DFT results

crystal  symmetry  observed  theory  result
MnAgO2  C2/m, No. 12  -  r²SCAN+U+rVV10  ρ_calc 6.52 g/cm^3; formation energy ΔEcp relative to the most competing phases -2 meV per atom
CsCu3Te2  C2/m  -  HSE06 hybrid DFT  calculated minimum direct band gap 1.06 eV
BiMn2Sb  P-3m1, No. 164  -  r2SCAN meta-GGA  largest local moment 4.05 Bohr magnetons; magnetization 0.97 T; magnitude of the spin polarisation of the Fermi-level density of states 12 %; lowest energy among non-FM spin configurations, referenced to FM 71 meV per magnetic atom
NaSr2NI2  P-3m1  -  r2SCAN meta-GGA  ρ_calc 4.52 g/cm^3; cohesive energy 3.32 eV atom⁻¹
AuO  C2/m, No. 12  -  r²SCAN+rVV10  atomic volume 14.9 Å³/atom
Cs3Si5H  P6_3/mmc, No. 194  -  G0W0 from r²SCAN  calculated smallest vertical QP gap minus fundamental QP gap (G₀W₀ without e–h interaction) 0.09 eV
Co2Cs5O7  P2_1, No. 4  -  r²SCAN+U  calculated band gap 0.20 eV
S2ClAsF6  P1, No. 1  -  r²SCAN+D4  atomic volume 17.4 Å³/atom
Mo2VCrO6  R3, No. 146  -  r²SCAN+U  ρ_calc 5.93 g/cm^3; formation energy ΔEcp relative to the most competing phases 7 meV per atom
Ta2TiC3  P6_3/mmc, No. 194  -  r2SCAN meta-GGA  ρ_calc 11.23 g/cm^3; formation energy ΔEcp relative to the most competing phases 82 meV per atom; cohesive energy 8.01 eV atom⁻¹; N(EF) 0.27 per eV per atom
Ni3BeS4  P-4m2, No. 115  -  r²SCAN+rVV10  ΔEf -0.60 eV atom⁻¹
CrMnCsF6  P4_122, No. 91  CrMnCsF6 (cubic, Fd-3m): density = 4.086 g/cm³ (X-ray density)  r²SCAN+U  ρ_calc 3.99 g/cm^3; formation energy ΔEcp relative to the most competing phases 6 meV per atom